First-principles data

- beta-trisilicon tetranitride (P6_3/m, No. 176), (0001) facet, 5.8 Å thick: PET-MAD-S 1.6 (machine-learned potential) specific surface energy 2.89 J m-2 [lab value: Si3N4 (phase not stated): mean surface energy = 1.8 J/m² (clean powder surface)]
- YPtZn intermetallic (I4mm, No. 107): MACE-MPA-0 (machine-learned potential) C44 6.40 GPa, ν_H 0.404, speed of sound (longitudinal, polycrystalline) 3.468 km/s, transverse wave speed c_T in a polycrystalline solid 1.393 km/s, Debye temperature from elastic constants 173.7 K
- BeGeAs2 (R3m, No. 160), (11-20) facet, 5.7 Å thick: DFT (LDA) electron work function 5.52 eV
- CoRuAl2 intermetallic (Fm-3m, No. 225), neutral Ru vacancy, 32-atom cell, chemical potentials of the pure elements: MS2 (remark: doubtful: it includes the strain energy of another functional's geometry) defect formation energy 2.31 eV
- CoNiCu intermetallic (P3m1, No. 156), neutral Cu-on-Co antisite, 27 atoms/cell: DFT (LDA) mean outward displacement of first-shell atoms from the defect site 0.016 angstrom, displacement d_max of the most displaced host atom 0.029 angstrom
- GeSi3 (Pmn21), (100) surface, 5.8 Å film, hydrogen-capped: DFT-PBEsol z_max − z_min of the non-H nuclei in the slab 3.871 angstrom, shortest distance between non-H atoms 2.340 angstrom
- yttrium tantalum niobium oxide Y2TaNbO8 (C2, No. 5), Zr at the Y position (site 2 of 2), sublattice concentration 1/4: rSCAN M_tot per cell 1 μB, maximum site-projected spin moment 0.716 μB
- indium gallium selenide InGaSe2 (P-6m2, No. 187): HSE06@PBE computed largest E_g near the Fermi energy 1.062 eV, computed ε(lowest unoccupied) − ε(highest occupied) 1.062 eV